Calculated properties

Within r2SCAN+U and PBEsol+U, orthorhombic Ba₂CoO₄ in Pnma is found to have a strongest IR peak position of 649 cm⁻¹, a band strength A of the most intense IR absorption of 783 km/mol, a summed IR intensity ΣI_IR of 3920 km/mol and a maximum polar-mode LO frequency ω_LO of 726 cm⁻¹.
Ba4AlSbO8 in Cmmm was studied in r²SCAN, where its strongest IR peak position equals 307 cm⁻¹, its band strength A of the most intense IR absorption equals 1605 km/mol, its summed IR intensity ΣI_IR equals 10572 km/mol and its maximum polar-mode LO frequency ω_LO equals 640 cm⁻¹.